L12 Pd3Sn (Pm-3m), -2% biaxial strain in the (001) plane; DFT (r2SCAN); energy relative to the unstrained structure: 9.209 meV per atom; mean in-plane normal stress in the tension-positive convention: -4.721 GPa
Mn2Al3Ga3 (C222), -2.4% biaxial strain in the (001) plane; DFT (r2SCAN); magnetic moment per atom: 0.49 μ_B/atom
Hg2 P3 Sb1 Sn2 (C2); MACE-MPA-0 (machine-learned potential); formation energy from the elements: 0.07 eV atom⁻¹
La1 Ni2 S4 (I41/a); vdW-DF; maximum site-projected spin moment: 0.319 Bohr magnetons
AgW3 (Fm-3m); DFT (LDA); near-Fermi-level density of states (DOS, window half-width ≈ 0.2 eV): 1.159 states/eV per atom
Bi2 Ca1 Sn2 (R-3m), (10-10) biaxial strain, ε = -1%; DFT-PBEsol; cell volume per atom: 31.1 A^3/atom
In1 Pt2 Sb1 Ti2 (I-42d), (001) biaxial strain, ε = +2.4%; hybrid DFT (HSE06); computed electronic band gap: 1.15 eV
C1 O1 (Fm-3m); rev-vdW-DF2 (remark: doubtful); ν (Hill average): 0.226